* SiO2(0001) α-quartz slab, initially clean with siloxane termination, following replacement of oxygen by chlorine (3.5 O nm⁻², 2 Cl for each), 1.44 nm² supercell: rev-vdW-DF2//r2SCAN+rVV10 (remark: a rebuilt layer, which a real surface needn't reach) shift of the vacuum level from the unmodified surface (against the potential deep in the slab) -0.05 eV
* amorphous InGaZnO4 with 3.4 oxygen atoms per nm² of its clean surface exchanged for fluorine at 2 F per O, 1.16 nm² supercell: HSE06//r2SCAN+rVV10 (remark: a rebuilt layer, which a real surface needn't reach; one patch of a glass that a learned potential made) shift of the vacuum level from the unmodified surface (against the potential deep in the slab) 0.69 eV